Computed values

LDA (VWN) predicts that MoNb₇ (P4/mmm) (+1.5% biaxial strain in the (110) plane) has a DOS near EF (about ±0.2 eV) of 1.312 states/eV per atom.
GGA-PBEsol gives Ta6FeAlGa (P-6) (-0.5% uniaxial strain along [0001]) a DOS near EF (about ±0.2 eV) of 0.615 states/eV per atom, a ΔE vs. the undeformed cell of 0.120 meV atom⁻¹ and an axial stress under uniaxial loading (tensile positive) of -0.604 GPa.
MS1 gives Rh₄SrP₃ (P4/mmm) (+1.2% shear strain between [110] and [001]) a DOS near EF (about ±0.2 eV) of 0.314 states/eV per atom.
HSE predicts that IrCuAl2 (Cmme) (at 6 GPa) has a DOS near EF (about ±0.2 eV) of 0.047 states/eV per atom.
r²SCAN predicts that Al₃AgNi₂ (P3m1) has a DOS near EF (about ±0.2 eV) of 0.411 states/eV per atom, a G_VRH of 48.88 GPa, a Young's modulus (Voigt–Reuss–Hill average) of 130.2 GPa, a second-order elastic constant C11 of 193.9 GPa, a second-order elastic constant C12 of 111.5 GPa and a second-order elastic constant C13 of 72.00 GPa.
MS-PBEl gives Pt₅Rh₂ (C2/m) (+2% uniaxial strain along [100], other dimensions held) a DOS near EF (about ±0.2 eV) of 1.812 states/eV per atom.
BLYP predicts that InPt₆Pd₂ (Imm2) (+2.25% biaxial strain in the (100) plane) has a DOS near EF (about ±0.2 eV) of 0.994 states/eV per atom.
GGA-PBEsol gives AgInGa5 (P4/mmm) (+2.4% biaxial strain in the (110) plane) a DOS near EF (about ±0.2 eV) of 0.360 states/eV per atom and a half-trace of the in-plane stress tensor (compression negative) of 0.886 GPa.
r2SCAN+rVV10 predicts that Hf6NiPt (Pm-3) (on the lattice of Nb6NiPt) has a DOS near EF (about ±0.2 eV) of 0.901 states/eV per atom.
HSE gives FeCo3Pt (P21/m) (+1.5% biaxial strain in the (001) plane, other dimensions held) a DOS near EF (about ±0.2 eV) of 0.280 states/eV per atom, a spin polarization ratio near the Fermi energy of -31.36 % and a largest on-site spin moment of 3.425 Bohr magnetons.
GGA-PBEsol predicts that Mo₂Ti₂WC₅ (R3m) (-1.2% biaxial strain in the (0001) plane) has a DOS near EF (about ±0.2 eV) of 0.450 states/eV per atom, a ΔE vs. the undeformed cell of 5.226 meV atom⁻¹ and a half-trace of the in-plane stress tensor (compression negative) of -6.918 GPa.
HSE gives MnP-type IrSi (Pnma) (+1.5% biaxial strain in the (001) plane) a DOS near EF (about ±0.2 eV) of 0.295 states/eV per atom.
LDA predicts that Au₄Pd₄Zr (I4/mmm) has a DOS near EF (about ±0.2 eV) of 0.262 states/eV per atom.
r²SCAN predicts that PdCo₂TiSi₄ (Pm) has a DOS near EF (about ±0.2 eV) of 0.431 states/eV per atom.
HSE gives Mo₂NbSe₄Te₂ (P3m1) a DOS near EF (about ±0.2 eV) of 0.321 states/eV per atom.
SCAN+rVV10 predicts that Pt₂ZrY (P4/mmm) has a DOS near EF (about ±0.2 eV) of 0.762 states/eV per atom and a Fermi-surface average of vF of 5.006 10⁵ m/s.
SG4 gives PbHgCu₂S₂Te₂ (Fmm2) a DOS near EF (about ±0.2 eV) of 0.410 states/eV per atom.
GGA-PBEsol predicts that alpha-Bi (-2% biaxial strain in the (10-10) plane) (remark: doubtful: this method may have relaxed the cell to another structure than the given one) has a DOS near EF (about ±0.2 eV) of 0.109 states/eV per atom, a ΔE vs. the undeformed cell of 2.789 meV atom⁻¹ and a half-trace of the in-plane stress tensor (compression negative) of -0.345 GPa.
WC gives ZrGe (Pnma) (-2.25% biaxial strain in the (001) plane, other dimensions held) a DOS near EF (about ±0.2 eV) of 0.223 states/eV per atom.
LAK gives TiHfGe (P4/nmm) (+3% biaxial strain in the (110) plane) a DOS near EF (about ±0.2 eV) of 0.758 states/eV per atom, a ΔE vs. the undeformed cell of 28.67 meV atom⁻¹ and a half-trace of the in-plane stress tensor (compression negative) of 8.236 GPa.
mBEEF predicts that Ga₃ZnPt₄Y₂ (P-4m2) has a DOS near EF (about ±0.2 eV) of 0.406 states/eV per atom.
GGA-PBEsol gives PdBaF₅ (Immm) (+1% biaxial strain in the (001) plane, other dimensions held) a DOS near EF (about ±0.2 eV) of 0.089 states/eV per atom, a ΔE vs. the undeformed cell of 1.744 meV atom⁻¹ and a half-trace of the in-plane stress tensor (compression negative) of 1.549 GPa.
r²SCAN gives PtNiRu₄Ta₂ (P4/mmm) (on the lattice of Ta2Ru4CoNi) a DOS near EF (about ±0.2 eV) of 0.729 states/eV per atom.
LDA predicts that Pt₂Zr₃Si₄ (C2/m) (+1.5% biaxial strain in the (010) plane) has a DOS near EF (about ±0.2 eV) of 0.297 states/eV per atom, a ΔE vs. the undeformed cell of 5.384 meV atom⁻¹ and a half-trace of the in-plane stress tensor (compression negative) of 3.403 GPa.